First-principles data

AlInN2 [P-4m2]; LDA (remark: doubtful: it includes the strain energy of another functional's geometry); mixing energy relative to AlN and InN in the F-43m structure 49.39 meV/atom
hexagonal Cu3Au2Ba [P6/mmm]; PBEsol; mean density of states in a window of roughly ±0.2 eV centred on E_F 0.407 states/eV per atom; G_Hill 33.27 GPa; modulus of elasticity (Hill average) 89.38 GPa; elastic modulus C11 124.0 GPa; elastic modulus C12 65.12 GPa; elastic modulus C13 79.65 GPa
BaGaAlS4 [P4/nbm]; PET-MAD-S 1.6 (machine-learned potential); enthalpy of formation -1.59 eV/atom
tetragonal CuRu2 [I4/mmm], fixed Ru2Pt cell; SOGGA; mean density of states in a window of roughly ±0.2 eV centred on E_F 0.902 states/eV per atom; average Fermi velocity 4.831 10⁵ m/s; directionally averaged bare plasma frequency 6.797 eV; in-plane Drude plasma frequency 7.399 eV; ħω_p,c 5.396 eV; direction-averaged resistivity scaling figure of merit (ρ_0λ) 5.874 10⁻¹⁶ Ω m²
InGa [P4/mmm], on the lattice of InSn; HSE06 (remark: doubtful); average Fermi velocity 14.87 10⁵ m/s
trigonal AlInCaGe2 [P3m1]; HISS; V/N 23.3 A^3/atom
tetragonal GaZrSc2N [P4/mmm]; WC; mean density of states in a window of roughly ±0.2 eV centred on E_F 0.465 states/eV per atom
titanium dioxide(H); PBEsol (remark: doubtful: two programs disagree under PBEsol); average κ_L at 300 K 4.959 W/(m K); 300 K lattice thermal conductivity (LTC) transverse to the c axis 3.599 W/(m K); lattice contribution to the c-axis thermal conductivity at 300 K 7.679 W/(m K); isotropic average of the lattice thermal conductivity tensor at 300 K in the absence of isotopic disorder 4.968 W/(m K); vs measured: TiO2 (phase not stated): thermal conductivity 8.4 W/(m K) (ceramic, 300 K, 2% porosity); TiO2 (rutile, P42/mnm): thermal conductivity 9.69 W/(m K) (single crystal, along c, 311 K, high vacuum apparatus); TiO2 (tetragonal): thermal conductivity 8.4 W/(m K) (single crystal, in the basal plane, 298 K)
rhombohedral Al2Co6ZrY3 [R3m]; PBEsol; mean density of states in a window of roughly ±0.4 eV centred on E_F 1.071 states/eV per atom; G_Hill 49.94 GPa; modulus of elasticity (Hill average) 132.5 GPa; largest normal-mode wavenumber at the simulation cell's Brillouin-zone center 395.0 cm-1; mixing energy relative to Zr2Co3Al and Y2Co3Al in the R-3m structure 14.47 meV/atom; Poisson's ratio from the Hill-averaged bulk and shear moduli 0.327
monoclinic BiCdInBr4Cl2 [C2]; rev-vdW-DF2; direction-averaged hole mass m_h (harmonic mean) 0.896 m_e; largest normal-mode wavenumber at the simulation cell's Brillouin-zone center 190.9 cm-1
rutile tin dioxide, (110) biaxial strain, ε = +3.6%; PBEsol; strain energy 44.92 meV/atom; average in-plane stress (σ_xx + σ_yy)/2 (tensile > 0) 15.15 GPa
tetragonal Sc2Ba2O5 [P4/mmm], fixed Ba2In2O5 cell; LC-ωPBE+SOC; computed direct gap E_g,dir 8.055 eV
tetragonal Zr2TiSi2 [P4/mbm]; PBEsol; B_0 147 GPa
trigonal ZrN2O6F2 [P-3m1]; r2SCAN+D3(BJ); CBM effective mass 0.86 m_e
tetragonal In3AuTi4 [P4/mmm]; HSE06; V/N 18.3 A^3/atom
cubic Cu3V [Fm-3m]; r2SCAN+rVV10; enthalpy of formation 0.16 eV/atom